PET-OMat-S (machine-learned potential) run on Li2Mg2BiAs (P21/m), 2 + 2 superlattice finished: formation energy = -0.50 eV per atom